Calculated properties

Calculations on Rh₄PdZn₅ in P4/mmm, tetragonal with DFT (r2SCAN) yield a shear modulus G of 80.3 GPa, a Young's modulus of elasticity of 211 GPa, a Poisson's ratio σ of 0.31, a theoretical density of 10.5 g/cm^3, a bulk modulus (K) of 188 GPa and a Ranganathan–Ostoja-Starzewski anisotropy index of 0.63.
With r2SCAN+U+rVV10, we obtain for Cs2TiI5 in I4mm a hole eff. mass (ab plane) of 3.5 m_0.
With DFT (r2SCAN), we obtain for Y₃Fe₂Sn₄ in P-1, triclinic (remark: metallic, and in good metals electrons carry most of the heat) a ratio of bulk modulus to shear modulus of 1.82, a longitudinal wave velocity of 4.38 km/s, a shear sound velocity of 2.46 km/s, a mean sound speed of 2.74 km/s, a θD of 284 K and an amorphous limit of the lattice thermal conductivity of 0.63 W m⁻¹ K⁻¹.
Calculations on Cr4RuIr in F-43m with DFT (r2SCAN) yield a shear modulus G of 148 GPa, a Young's modulus of elasticity of 381 GPa, a Poisson's ratio σ of 0.29, a theoretical density of 11.5 g/cm^3, a bulk modulus (K) of 300 GPa and a Ranganathan–Ostoja-Starzewski anisotropy index of 0.16.
With DFT (r2SCAN), we obtain for Zr₅RhCu₄ in P4/mmm, tetragonal a PDOS(EF) of zirconium 4d orbitals per eV per atom of Zr of 0.88, a PDOS(EF) of rhodium 4d orbitals per eV per atom of Rh of 0.56 and a PDOS(EF) of copper 3d orbitals per eV per atom of Cu of 0.13.
Calculations on hexagonal BiPO4 in P3121 with r2SCAN shifted to the HSE06 gap + SOC yield an E_onset (direct absorption, α = 1/μm) of 5.04 eV, a calculated absorption edge offset above Eg of 0.10 eV, an E_onset (direct absorption, α = 10/μm) of 5.13 eV, an α at 589 nm (direct transitions only) of 0.00 per μm and an ideal solar cell efficiency for a 0.5 μm thick absorber with direct absorption only of 0.0 %.
With DFT (r2SCAN), we obtain for Na3LaBi2S6 in C2/m a number of electrons in occupied 3p states per S atom of 4.9 and a centre of gravity of the occupied S 3p states with respect to the top of the valence band of -1.69 eV.
Calculations on BaCuAgSb2 in P4/nmm with r2SCAN+rVV10 yield an E_f of -0.6 eV atom⁻¹.